DFT results

TiNiSi-type MnCoSi by r²SCAN → B_0 168 GPa
V3Fe8Ni12B6 [Fm-3m, cubic] by r²SCAN → mass density 7.87 g/cm3, cohesive energy per atom 5.21 eV atom⁻¹, DOS(E_F) 0.664 per eV per atom
CuMoTe2S6 [P1, triclinic] by r2SCAN+rVV10 → E_form -0.31 eV atom⁻¹
AsTeO4Br [P21] by r2SCAN+rVV10 → volume 16.7 Å3/atom
Fe2IrB2 [P4/mbm, tetragonal] by r²SCAN → B_0 233 GPa
ScPd3Ge [P2_1/m, monoclinic] by r²SCAN → mass density 8.94 g/cm3, cohesive energy per atom 4.76 eV atom⁻¹, DOS(E_F) 0.471 per eV per atom
La2TiVO6 [C2/m] by HSE → total magnetic moment per atom 0.00 Bohr magnetons per atom
Sr2MgAlN3 [P-1] by r²SCAN → E_form -1.06 eV atom⁻¹